First-principles data

formula & space group & system & theory & remark & result \\
\hline
CdAuCuGeS$_{3}$Te & P1 & - & r2SCAN+D3(BJ) & - & volume 22.6 Å³ per atom \\
BeAg2Br4 & I-42m & - & GFN1-xTB (tight binding) & - & elastic Debye temperature 107.1 K \\
BaHCl$_{2}$ & P2/m & - & PBEsol & - & mean electronic relative permittivity 3.149; long-wavelength refractive index (mean over directions) 1.774 \\
Fe2Ga2Ge & P-3m1 & - & r2SCAN & not the ground state & magnetic moment 0.87 μB per atom \\
PbPO$_{2}$Br & I4mm & - & TASK & - & hole mass (harmonic mean over directions) 0.820 m_e \\
In$_{2}$AlCo$_{5}$ & I4/mmm & - & MACE-MPA-0 (machine-learned potential) & - & bulk modulus 154 GPa \\
CdGeN$_{2}$ (cadmium germanium nitride) & R$\bar{3}$m & - & LDA & - & lowest optical phonon at the zone centre (negative if imaginary) 71.73 cm⁻¹ \\
Zn$_{3}$CdCa$_{2}$Te$_{6}$ & P3m1 & - & r2SCAN & - & mean electronic relative permittivity 6.356; long-wavelength refractive index (mean over directions) 2.521 \\
pyrite-type cobalt phosphosulfide & - & - & PBEsol+DMFT & - & largest lasting moment of a d shell in the paramagnet 0.043 μB; largest instantaneous moment of a d shell 1.313 μB \\
GaN (gallium(III) nitride) & - & +3% (10$\bar{1}$0) biaxial strain, out-of-plane dimension fixed & WC & - & lowest optical phonon at the zone centre (negative if imaginary) 137.3 cm⁻¹ \\
Au$_{2}$TiCaGe & I$\bar{4}$m2 & - & optPBE-vdW & - & calculated band gap 0.00 eV \\
Al$_{6}$GaN$_{3}$As$_{4}$ & R3m & - & WC & - & density of states within about 0.4 eV of the Fermi level 0.087 states/eV per atom \\
In2GaP2Sb & I-4m2 & at 1 GPa & GW (G₀W₀@HSE06) & - & calculated band gap 1.03 eV \\
Al$_{5}$Ir & Pmmm & - & PBEsol & - & density of states within about 0.2 eV of the Fermi level 0.374 states/eV per atom; Drude plasma energy (mean over directions) 7.458 eV; resistivity times mean free path, ρλ (mean over directions) 8.680 10⁻¹⁶ Ω m² \\
ScSbTe & P4/nmm & on the lattice of ScSbSe & PBEsol & - & density of states within about 0.2 eV of the Fermi level 0.363 states/eV per atom; Drude plasma energy (mean over directions) 5.083 eV; Drude plasma energy (in the basal plane) 5.951 eV; Drude plasma energy (along c) 2.586 eV; resistivity times mean free path, ρλ (mean over directions) 15.63 10⁻¹⁶ Ω m²; resistivity times mean free path, ρλ (in the basal plane) 11.72 10⁻¹⁶ Ω m² \\
Nb2ZrTiN4 & P3m1 & - & HSE06 & - & density of states within about 0.2 eV of the Fermi level 0.222 states/eV per atom \\